DFT results

According to DFT-r2SCAN, W3Se4S2 (P-6m2, no. 187) has an electron effective mass of 0.45 m_e. At the DFT (LDA) level, InGaN2 (Pna21, no. 33) shows a volume of 12.9 Å³/atom. At the DFT-r2SCAN level, BaNi2P2 (I4/mmm, no. 139) shows a root-mean-square Fermi velocity of 5.16 10⁵ m/s and a ratio of the middle to the lowest plasma frequency of 1.8. At the DFT-r2SCAN level, Sc2ZrSi2 (P4/mbm) shows a Fermi velocity of 2.75 10⁵ m/s. According to DFT-HSE06, ScInS3 (R-3, no. 148) has a theoretical band gap of 2.49 eV. According to r2SCAN+rVV10 with independent particles and HSE06's gap, at long wavelengths, Mo2Se3S (P3m1, no. 156) (gap: HSE06, wavelength: 589, thickness: 500) has a long-wave refractive index by independent particles of 3.59 and a long-wave birefringence by independent particles of 0.769. According to DFT-r2SCAN, Hf4CN3 (R-3m, no. 166) has a share of sunlight that a flat surface absorbs of 20 %, a plasmonic quality −ε1/ε2 at 800 nm of 5.91, a reflectance at 800 nm of 94 %, a transmittance of daylight through a film 10 nm thick of 72 %, a contrast of the reflectance between polarisations at 800 nm of 4 points and a ratio of the second-greatest to the greatest of the three principal plasma energies of 1. According to DFT-r2SCAN, Sr2NH (R-3m, no. 166) has a volume of 19.8 Å³/atom.